## free-standing (011) slab of polar orthorhombic (Pca21) ZrO₂ with 8 cation layers, polar c axis, coverage of 1 NH₃ per 38 Å² on each face
PBEsol on r²SCAN+rVV10 geometries results
remark: not checked against measurements; includes the effect of the field from its faces' net charge; it may have no barrier to the lower form; rough, as the bare film leaves this phase; only metastable
mean NH₃ uptake energy per molecule, relative to the adsorbate-free film (negative if downhill): -0.186 eV

## gaseous (2,4-dimethylpentadienyl)(ethylcyclopentadienyl)ruthenium (Ru(EtCp)(dmpd)), C atom (bonded to H, 2 C and Ru; C-C 1.43 Å, C-Ru 2.22 Å; one of 2 alike), isolated, in vacuum
r²SCAN on r²SCAN+rVV10 geometries results
ground-state partial charge on C from Bader analysis: -0.15 e
final-state Bader charge of C, including the core-hole charge: -1.23 e

## dimerized Si(100)-(2×1) with one terminal Si-Cl bond per dimer atom, etch step Cl2(g) → Cl (on the site's neighbour Si) + Cl (on the site's own Si), with the surface's Si-Si (the named bond) parted (the first reaction of Cl2 near the Si-Si dimer bond of (*O)(*Si)(*SiCl)SiCl; O inserted in one of its back bonds), 1.18 nm² surface cell
r²SCAN+rVV10 results
remark: this method missed its lab check on barriers; another bond may react more easily
reaction barrier measured from the adsorbed initial state: 0.58 eV
TS energy relative to isolated reactants: 0.37 eV
reverse barrier: 2.74 eV
overall activation energy (maximum energy increase from any state to any subsequent state): 0.58 eV

## pseudomorphic Re film on Au(100)
RPBE results
remark: the same calculation in r2SCAN+rVV10 missed its lab check on wetting
layer 1 addition energy per atom, relative to the equilibrium bulk metal (negative: wets): 2.82 eV
differential formation energy per atom of monolayer 2 (reference: unstrained bulk metal): -1.03 eV
differential formation energy per atom of monolayer 3 (reference: unstrained bulk metal): 0.90 eV
Δγ = (EML/sub − E_sub − N E_bulk)/A: 5.13 J m-2
Eb(1 ML) = (E_slab + N E_atom − EML/slab)/N: 4.22 eV
energy change per atom on swapping the first monolayer with the substrate's outermost layer: -1.23 eV

## reaction C₂H₅* + O* → CH₃CH* + OH* on the Mo(111) surface
RPBE//rev-vdW-DF2 results
remark: not checked against measurements
energy change of the surface reaction, each species adsorbed on its own: 0.33 eV

## carbon diffusion from below toward the Ir(111) surface, carbon at 1.7 atoms per nm², moving from its lowest energy minimum at depths of 2.15 to 4.3 Å to its lowest at depths up to 2.15 Å
r²SCAN+rVV10 + harmonic transition-state theory on rescaled rev-vdW-DF2 geometries and vibrations results
decimal logarithm of the rate constant k in reciprocal seconds at 200 °C: -12.4
decimal logarithm of the rate constant k in reciprocal seconds at 300 °C: -8.0
decimal logarithm of the rate constant k in reciprocal seconds at 400 °C: -4.9

## one Rh adatom on free-standing monolayer h-BN with a tetravacancy (one N and its three neighbours removed) whose 6 rim atoms each hold one H, adsorption configuration, supercell of 74 atoms excluding the adatom
HSE06+rVV10 on r²SCAN+rVV10 geometries results
E_HOMO vs. vacuum level on the side with the atom: -4.93 eV
LUMO energy relative to the vacuum level on the atom's side: -2.50 eV

## gaseous RuO2(OH)⁻, singlet, anion of: hydroxodioxoruthenium
B2GP-PLYP-D3(BJ)//ωB97X-D3(BJ) results
ΔE(singlet → triplet) excluding zero-point energy: 0.49 eV

## amorphous In-Zn oxide (In:Zn = 1:1), In atom (bonded to 5 O at 2.09 to 2.28 Å), defect-free, quenched sample 2
r²SCAN with semicore states results
remark: such values missed their lab check, which had only other elements; a learned potential made the glass
quadrupole coupling constant C_Q of ¹¹⁵In: 273 MHz

## COOH on Al/Sc-terminated Al₃Sc(111)
rev-vdW-DF2 results
net charge of the adsorbed species by Bader analysis: -1.32 e
ΔWF on adsorption, 1.16 nm² per adsorbate: -0.08 eV
largest harmonic frequency of the adsorbed species: 3573 cm-1

## a free-standing (111) film of 5 cation layers cut from monoclinic (P21/c) HfO2, with 2 H2O taken up on each face per 49 Å² cell
r²SCAN+rVV10 results
remark: not checked against measurements
percentage change from bulk in the separation of cation layers 1 and 2 (labelled from the surface inwards, mean of upper and lower faces): 0.4 %
percentage change from bulk in the separation of cation layers 2 and 3 (labelled from the surface inwards, mean of upper and lower faces): 0.2 %

## orthorhombic Y-Ni-Ga compound Y₂Ni₂Ga in Immm, crystal structure from r²SCAN, cell edges a, b, c in order of increasing length
LAK + Boltzmann transport with a constant relaxation time results
remark: the same calculation in r2SCAN missed its lab check on Hall coefficients for a constant mean free path; a component's sign depends on the scattering that is assumed; so anisotropic that a polycrystal's value can lie far from the mean
ordinary Hall coefficient R0 at 295 K in a weak field parallel to a (negative for electron-like carriers): -1.48 ×10⁻¹⁰ m³/C
ordinary RH at 295 K (H ∥ b, low-field limit, negative if electron-like): 3.71 ×10⁻¹⁰ m³/C
initial slope dρ_H/dB of the ordinary Hall resistivity at 295 K for B ∥ c (negative if electron-like): 3.78 ×10⁻¹⁰ m³/C
orientation-averaged normal Hall coefficient at 295 K (low field, negative for n-type conduction): 2.00 ×10⁻¹⁰ m³/C

## the reactant complex of the gas-phase ligand exchange Ru(EtCp)(dmpd) + Al(CH3)3 → Ru(EtCp)(CH3) + Al(dmpd)(CH3)2, singlet; dmpd: 2,4-dimethylpentadienyl
ωB97M-V//ωB97X-D3(BJ) results
remark: not checked against measurements
enthalpy change from the free reactants at 298 K: -53.9 kJ mol⁻¹

## α-alumina, defect pair of Al-site Si and an O-site vacancy, charge -2, spin 1/2, about C1 symmetry, nucleus: O with 3 Al at 1.78 to 1.85 Å, 2.37 Å from the atom with the most spin
HSE results
¹⁷O principal hyperfine coupling constant (smallest in magnitude): -71.4 MHz
¹⁷O A-tensor eigenvalue of intermediate magnitude: -71.5 MHz
principal component of A(¹⁷O) with the largest absolute value: -104 MHz
core correction A1c to the ¹⁷O Fermi-contact hyperfine coupling: 7.53 MHz

## gas-phase dissociative ionization e⁻ + styrene → Ph⁺ + C2H3 + 2 e⁻
r²SCAN-D4//ωB97X-D3(BJ) results
thermodynamic threshold (T = 0 K): 12.83 eV

## gaseous MeCHO⁺, doublet, cation of: acetaldehyde
ωB97X-D3(BJ) results
shortest C–H bond: 1.087 Å
length of the longest C–H bond: 1.116 Å
separation between the carbon atoms: 1.507 Å
C–O bond length: 1.198 Å